{"formula": "MgTl2SnTe4", "sg": "I-42m", "case": "neutral Sn interstitial, 32-atom cell, from the pure elements", "xc": "optB88-vdW", "remark": "doubtful: it includes the strain energy of another functional's geometry", "defect formation energy [eV]": 1.61}
{"formula": "trigonal yttrium scandium indium nitride (YSc4InN6)", "sg": "No. 164", "case": "neutral vacant N site (next to 6 Sc), 36 atoms per supercell, pure elements as reference", "xc": "r2SCAN+D3(BJ)-ATM", "defect formation energy [eV]": 3.89}
{"formula": "trigonal hafnium platinum telluride (HfPtTe4)", "sg": "No. 164", "case": "neutral vacant Pt site, 24 atoms per supercell, pure elements as reference", "xc": "MACE-MPA-0 (machine-learned potential)", "remark": "doubtful: it includes the strain energy of another functional's geometry", "defect formation energy [eV]": 2.55}
{"formula": "monoclinic indium gallium aluminum arsenide (In3Ga4AlAs8)", "sg": "No. 8", "case": "neutral vacant In site (site 1 of 3), 32 atoms per supercell, pure elements as reference", "xc": "GGA-PBEsol", "remark": "doubtful", "defect formation energy [eV]": 3.06}
{"formula": "Zr4Co7Ge6", "sg": "Im-3m", "case": "neutral Ge-on-Co antisite (6-fold site), 34-atom cell, from the pure elements", "xc": "LDA", "remark": "doubtful: it includes the strain energy of another functional's geometry", "defect formation energy [eV]": 2.95}
{"formula": "tetragonal nickel antimonide (Ni6Sb)", "sg": "No. 123", "case": "neutral vacant Ni site (site 2 of 3), Sb-rich case, periodic cell with 28 atoms", "xc": "GGA-PBEsol", "defect formation energy [eV]": 1.65}
{"formula": "Mg4STe3", "sg": "Pmm2", "case": "neutral Te-on-S antisite, 32-atom cell, from the pure elements", "xc": "MACE-MPA-0 (machine-learned potential)", "defect formation energy [eV]": 0.91}
{"formula": "trigonal Zn2SeTe", "sg": "No. 156", "case": "neutral vacant Te site (site 3 of 4), 48 atoms per supercell, pure elements as reference", "xc": "GGA-PBEsol", "defect formation energy [eV]": 2.97}